According to transition-state theory on r2SCAN+rVV10, the reaction C6H4N3* + H2O → benzotriazole + OH* at a full inhibitor layer of benzotriazole (bound by benzotriazole → C6H4N3* + ½ H2; 4.7 per nm²) on clean Cu(111) (10 Pa gas pressure, 1.48 nm² cell) (remark: this method missed its lab check on layers' densities and losses; includes a rearrangement of the surface; other bonds change too) has a log10 of the net rate per site in s⁻¹ at 150 °C, for this reaction in the absence of competing ones of -3.0, a log10 of the net rate per site in s⁻¹ at 250 °C, for this reaction in the absence of competing ones of -1.2, a log10 of the net rate per site in s⁻¹ at 350 °C, for this reaction in the absence of competing ones of 0.0 and a log10 of the net rate per site in s⁻¹ at 450 °C, for this reaction in the absence of competing ones of 0.9.
At the transition-state theory on optB88-vdW//r2SCAN+rVV10 level, the reaction C4H10N* + H2O → BuNH2 + OH* at a full inhibitor layer of butylamine (bound by BuNH2 → C4H10N* + ½ H2; 2.5 per nm²) on clean Ru(0001) (10 Pa gas pressure, 1.57 nm² cell) (remark: r2SCAN+rVV10 missed its lab check on layers' densities and losses; a higher saddle may lie on the way; the loss may only thin the layer) shows a log10 of the net rate per site in s⁻¹ at 150 °C, for this reaction in the absence of competing ones of -2.1, a log10 of the net rate per site in s⁻¹ at 250 °C, for this reaction in the absence of competing ones of -1.5, a log10 of the net rate per site in s⁻¹ at 350 °C, for this reaction in the absence of competing ones of -1.2 and a log10 of the net rate per site in s⁻¹ at 450 °C, for this reaction in the absence of competing ones of -0.9.
According to transition-state theory on HSE06-D3(BJ)//r2SCAN+rVV10, the reaction C4H9S* + H2O → BuSH + OH* at a full inhibitor layer of butanethiol (bound by BuSH + OH* → C4H9S* + H2O; 3.1 per nm²) on OH-terminated amorphous Ta2O5 (4.7 OH nm⁻²) (10 Pa gas pressure, 1.27 nm² cell) (remark: r2SCAN+rVV10 missed its lab check on layers' densities and losses; one patch of a glass that a learned potential made; the slab has a lower form) has a log10 of the net rate per site in s⁻¹ at 150 °C, for this reaction in the absence of competing ones of 2.6, a log10 of the net rate per site in s⁻¹ at 250 °C, for this reaction in the absence of competing ones of 2.3, a log10 of the net rate per site in s⁻¹ at 350 °C, for this reaction in the absence of competing ones of 2.0 and a log10 of the net rate per site in s⁻¹ at 450 °C, for this reaction in the absence of competing ones of 1.9.
According to transition-state theory on rev-vdW-DF2//r2SCAN+rVV10, the reaction MoCl5 → MoCl4* + Cl* at a full inhibitor layer of 3-hexyne (bound by hexyne → C6H9* + ½ H2; 3.4 per nm²) on clean W(110) (10 Pa gas pressure, 1.48 nm² cell) (remark: not checked against measurements; each molecule is taken to wait as the bound ion; from a constrained structure, not a true saddle; the adsorbed precursor is ionized, so this holds only at about one per cell; the inhibitors move aside, over an unknown barrier; the product can fall back, so it assumes a further step that takes 1 s; the top may be a constrained point on the way into the layer; with estimated vibrations) has a log10 of the net rate per site in s⁻¹ at 250 °C, for this reaction in the absence of competing ones of -14.8, a log10 of the net rate per site in s⁻¹ at 400 °C, for this reaction in the absence of competing ones of -14.6 and a log10 of the net rate per site in s⁻¹ at 550 °C, for this reaction in the absence of competing ones of -14.5.
According to transition-state theory on optB88-vdW//r2SCAN+rVV10, the reaction O-H* + HfCp2Me2 → O-Hf(C5H5)Me2* + CpH (HfCp2Me2 = bis(cyclopentadienyl)dimethylhafnium) at a full inhibitor layer of aniline (bound by aniline + OH* → C6H6N* + H2O; 4.2 per nm²), less one molecule per cell, on OH-terminated amorphous HfO2 (6.7 OH nm⁻²) (10 Pa gas pressure, 1.19 nm² cell) (remark: not checked against measurements; a surface atom is drawn up, over an unknown barrier; an unconfirmed saddle; one patch of a glass that a learned potential made; with estimated vibrations) has a log10 of the net rate per site in s⁻¹ at 150 °C, for this reaction in the absence of competing ones of -21.5, a log10 of the net rate per site in s⁻¹ at 250 °C, for this reaction in the absence of competing ones of -17.9 and a log10 of the net rate per site in s⁻¹ at 350 °C, for this reaction in the absence of competing ones of -15.4.
According to transition-state theory on rev-vdW-DF2//r2SCAN+rVV10, the reaction C6H4N3* + H2O → benzotriazole + OH* at a full inhibitor layer of benzotriazole (bound by benzotriazole + OH* → C6H4N3* + H2O; 2.1 per nm²) on OH-terminated amorphous SiO2 (4.1 OH nm⁻²) (10 Pa gas pressure, 1.45 nm² cell) (remark: r2SCAN+rVV10 missed its lab check on layers' densities and losses; a higher saddle may lie on the way; one patch of a glass that a learned potential made; the slab has a lower form) has a log10 of the net rate per site in s⁻¹ at 150 °C, for this reaction in the absence of competing ones of 0.4, a log10 of the net rate per site in s⁻¹ at 250 °C, for this reaction in the absence of competing ones of 0.4, a log10 of the net rate per site in s⁻¹ at 350 °C, for this reaction in the absence of competing ones of 0.4 and a log10 of the net rate per site in s⁻¹ at 450 °C, for this reaction in the absence of competing ones of 0.5.
According to transition-state theory on HSE06-D3(BJ)//r2SCAN+rVV10, the reaction [C3H4F3S]* + MoCl5 → Cl* + [C3H4F3S]MoCl4 at a full inhibitor layer of CF3C2H4SH (bound by CF3C2H4SH + NH2* → C3H4SF3* + NH3; 3.4 per nm²), less one molecule per cell, on amorphous Si3N4 with 4.3 NH2 and 4.3 NH per 100 Å² of surface (10 Pa gas pressure, 1.16 nm² cell) (remark: not checked against measurements; its edge-sharing tetrahedra may be unusually reactive; one patch of a glass that a learned potential made; the reference layer relaxed to a lower form; the slab has a lower form; with estimated vibrations) has a log10 of the net rate per site in s⁻¹ at 250 °C, for this reaction in the absence of competing ones of -2.4, a log10 of the net rate per site in s⁻¹ at 400 °C, for this reaction in the absence of competing ones of -2.2 and a log10 of the net rate per site in s⁻¹ at 550 °C, for this reaction in the absence of competing ones of -2.0.
According to transition-state theory on r2SCAN+rVV10, the reaction SiMe2(C2H4CF3)(NMe2) → SiMe2(C2H4CF3)* + NMe2* (SiMe2(C2H4CF3)(NMe2) = (dimethylamino)dimethyl(3,3,3-trifluoropropyl)silane) on OH-terminated amorphous Al2O3 (7.2 OH nm⁻²) (10 Pa gas pressure, 1.11 nm² cell) (remark: this method missed its lab check on sticking probabilities; crowded by its periodic images; one patch of a glass that a learned potential made; other bonds change too; the product can fall back, so it assumes a further step that takes 1 s; the slab has a lower form; with estimated vibrations) has a log10 of the net rate per site in s⁻¹ at 150 °C, for this reaction in the absence of competing ones of -19.9, a log10 of the net rate per site in s⁻¹ at 250 °C, for this reaction in the absence of competing ones of -19.6, a log10 of the net rate per site in s⁻¹ at 350 °C, for this reaction in the absence of competing ones of -19.5 and a log10 of the net rate per site in s⁻¹ at 450 °C, for this reaction in the absence of competing ones of -19.4.
According to transition-state theory on r2SCAN+rVV10, the reaction [C6H6N]* + HfCl4 → Cl* + [C6H6N]HfCl3 at a full inhibitor layer of aniline (bound by aniline + OH* → C6H6N* + H2O; 3.8 per nm²) on non-crystalline RuO2 skin on Ru(0001) carrying 3.8 OH groups per nm² (native oxide of ruthenium, modelled) (10 Pa gas pressure, 1.57 nm² cell) (remark: not checked against measurements; from a constrained structure, not a true saddle; one patch of a glass that a learned potential made; the products lie above the transition state; with estimated vibrations) has a log10 of the net rate per site in s⁻¹ at 150 °C, for this reaction in the absence of competing ones of -6.5, a log10 of the net rate per site in s⁻¹ at 250 °C, for this reaction in the absence of competing ones of -5.6 and a log10 of the net rate per site in s⁻¹ at 350 °C, for this reaction in the absence of competing ones of -5.0.
At the transition-state theory on optB88-vdW//r2SCAN+rVV10 level, the reaction C5H7O2* + H2O → Hacac + OH* at a full inhibitor layer of acetylacetone (enol) (bound by Hacac + OH* → C5H7O2* + H2O; 3.0 per nm²) on hydroxylated monoclinic ZrO2(-111) facet bearing 4.5 bridging OH groups per square nanometer (10 Pa gas pressure, 1.33 nm² cell) (remark: r2SCAN+rVV10 missed its lab check on layers' densities and losses; an upper limit; the loss may only thin the layer) shows a log10 of the net rate per site in s⁻¹ at 150 °C, for this reaction in the absence of competing ones of -8.6, a log10 of the net rate per site in s⁻¹ at 250 °C, for this reaction in the absence of competing ones of -6.9, a log10 of the net rate per site in s⁻¹ at 350 °C, for this reaction in the absence of competing ones of -5.7 and a log10 of the net rate per site in s⁻¹ at 450 °C, for this reaction in the absence of competing ones of -4.9.
According to transition-state theory on r2SCAN+rVV10, the reaction O-H* + Hf(NMe2)4 → O-Hf(NMe2)3* + HNMe2 (Hf(NMe2)4 = tetrakis(dimethylamido)hafnium) on OH-terminated amorphous TiO2 (4.1 OH nm⁻²) (10 Pa gas pressure, 1.46 nm² cell) (remark: this method missed its lab check on sticking probabilities; one patch of a glass that a learned potential made) has a log10 of the net rate per site in s⁻¹ at 150 °C, for this reaction in the absence of competing ones of 4.1, a log10 of the net rate per site in s⁻¹ at 250 °C, for this reaction in the absence of competing ones of 4.1, a log10 of the net rate per site in s⁻¹ at 350 °C, for this reaction in the absence of competing ones of 4.0 and a log10 of the net rate per site in s⁻¹ at 450 °C, for this reaction in the absence of competing ones of 4.0.
At the transition-state theory on rev-vdW-DF2//r2SCAN+rVV10 level, the reaction MoCp2H2 → MoH(C5H5)2* + H* (opening one of the surface's Si-Si bonds; MoCp2H2 = bis(cyclopentadienyl)dihydridomolybdenum) on Si(100)-(2×1) with H-Si-Si-H surface dimers (one H per dimer atom) (10 Pa gas pressure, 1.18 nm² cell) (remark: this method missed its lab check on sticking probabilities; the product can fall back, so it assumes a further step that takes 1 s) shows a log10 of the net rate per site in s⁻¹ at 150 °C, for this reaction in the absence of competing ones of -12.4, a log10 of the net rate per site in s⁻¹ at 250 °C, for this reaction in the absence of competing ones of -10.5, a log10 of the net rate per site in s⁻¹ at 350 °C, for this reaction in the absence of competing ones of -10.7 and a log10 of the net rate per site in s⁻¹ at 450 °C, for this reaction in the absence of competing ones of -11.1.
At the transition-state theory on rev-vdW-DF2//r2SCAN+rVV10 level, the reaction Mo(cht)(CO)3 → Mo(cht)(CO)3* (between the inhibitors; Mo(cht)(CO)3 = tricarbonyl(cycloheptatriene)molybdenum) at a full inhibitor layer of bis(dimethylamino)dimethylsilane (bound by SiMe2(NMe2)2 → SiC6H17N2* + ½ H2; 2.0 per nm²) on bare Mo(110) (1.54 nm² cell, gas at 10 Pa) (remark: not checked against measurements; from a constrained structure, not a true saddle; the inhibitors move aside, over an unknown barrier; the top may be a constrained point on the way into the layer; with estimated vibrations) shows a log10 of the net rate per site in s⁻¹ at 150 °C, for this reaction in the absence of competing ones of -9.7, a log10 of the net rate per site in s⁻¹ at 250 °C, for this reaction in the absence of competing ones of -8.6 and a log10 of the net rate per site in s⁻¹ at 350 °C, for this reaction in the absence of competing ones of -7.7.
At the transition-state theory on r2SCAN+rVV10 level, the reaction MoO2Cl* + H2 → (MoO2Cl·H2)* (with its H-H bond parted) on amorphous WO3 with 4.1 OH per nm² (a model of tungsten's native oxide), carrying the product of O-H* + MoO2Cl2 → O-MoO2Cl* + HCl (10 Pa gas pressure, 1.46 nm² cell) (remark: not checked against measurements; a spin crossing wasn't calculated; one patch of a glass that a learned potential made; the path was followed in a higher electronic state; the precursor's own reaction is doubtful; the product can fall back, so it assumes a further step that takes 1 s; with estimated vibrations) shows a log10 of the net rate per site in s⁻¹ at 150 °C, for this reaction in the absence of competing ones of -17.9, a log10 of the net rate per site in s⁻¹ at 250 °C, for this reaction in the absence of competing ones of -14.0, a log10 of the net rate per site in s⁻¹ at 350 °C, for this reaction in the absence of competing ones of -11.3 and a log10 of the net rate per site in s⁻¹ at 450 °C, for this reaction in the absence of competing ones of -10.1.
At the transition-state theory on ωB97M-V//r2SCAN+rVV10 level, the reaction butanal → butanal* (bound by its C and its O) on amorphous MoO3 with an OH density of 4.1 nm⁻², as a model of native Mo oxide (10 Pa gas pressure, 1.46 nm² cell) (remark: r2SCAN+rVV10 missed its lab check on sticking probabilities; a lower path may exist; one patch of a glass that a learned potential made; the product can fall back, so it assumes a further step that takes 1 s; with estimated vibrations) shows a log10 of the net rate per site in s⁻¹ at 150 °C, for this reaction in the absence of competing ones of -8.1, a log10 of the net rate per site in s⁻¹ at 250 °C, for this reaction in the absence of competing ones of -9.3, a log10 of the net rate per site in s⁻¹ at 350 °C, for this reaction in the absence of competing ones of -10.2 and a log10 of the net rate per site in s⁻¹ at 450 °C, for this reaction in the absence of competing ones of -10.8.
At the transition-state theory on optB88-vdW//r2SCAN+rVV10 level, the reaction [C5H7O2]* + Ru(tmm)(CO)3 → [C5H7O2]Ru(tmm)(CO)2* + CO (Ru(tmm)(CO)3 = tricarbonyl(trimethylenemethane)ruthenium) at a full inhibitor layer of acetylacetone (enol) (bound by Hacac → C5H7O2* + H*; 2.6 per nm²), less one molecule per cell, on bare C54-TiSi2(001) slab (10 Pa gas pressure, 1.57 nm² cell) (remark: not checked against measurements; an upper limit; assumes that the by-product leaves freely; from a constrained structure, not a true saddle; the final products' energy is unknown; the slab has a lower form; the top may be a constrained point on the way into the layer; with estimated vibrations) shows a log10 of the net rate per site in s⁻¹ at 150 °C, for this reaction in the absence of competing ones of -9.0, a log10 of the net rate per site in s⁻¹ at 250 °C, for this reaction in the absence of competing ones of -5.1 and a log10 of the net rate per site in s⁻¹ at 350 °C, for this reaction in the absence of competing ones of -4.4.
At the transition-state theory on rev-vdW-DF2//r2SCAN+rVV10 level, the reaction [C2H5O]* + Mo(NtBu)2(NMe2)2 → NMe2* + [C2H5O]Mo(NtBu)2(NMe2) (Mo(NtBu)2(NMe2)2 = bis(tert-butylimido)bis(dimethylamido)molybdenum) at a full inhibitor layer of ethanol (bound by EtOH → C2H5O* + ½ H2; 6.7 per nm²), less one molecule per cell, on pristine TiN(100) (10 Pa gas pressure, 1.78 nm² cell) (remark: not checked against measurements; from a constrained structure, not a true saddle; with estimated vibrations) shows a log10 of the net rate per site in s⁻¹ at 150 °C, for this reaction in the absence of competing ones of -35.8, a log10 of the net rate per site in s⁻¹ at 250 °C, for this reaction in the absence of competing ones of -30.4 and a log10 of the net rate per site in s⁻¹ at 350 °C, for this reaction in the absence of competing ones of -26.7.
According to transition-state theory on rev-vdW-DF2//r2SCAN+rVV10, the reaction C5H7O2* + H2O → Hacac + OH* at a full inhibitor layer of acetylacetone (enol) (bound by Hacac + OH* → C5H7O2* + H2O; 2.8 per nm²) on Cu2O(100) with a bridging OH density of 5.6 nm⁻², as a model of the native oxide on Cu (10 Pa gas pressure, 1.43 nm² cell) (remark: r2SCAN+rVV10 missed its lab check on layers' densities and losses; a higher saddle may lie on the way; the saddle covers only part of the step; the top comes before the co-reactant splits) has a log10 of the net rate per site in s⁻¹ at 150 °C, for this reaction in the absence of competing ones of -5.4, a log10 of the net rate per site in s⁻¹ at 250 °C, for this reaction in the absence of competing ones of -4.3, a log10 of the net rate per site in s⁻¹ at 350 °C, for this reaction in the absence of competing ones of -3.4 and a log10 of the net rate per site in s⁻¹ at 450 °C, for this reaction in the absence of competing ones of -2.9.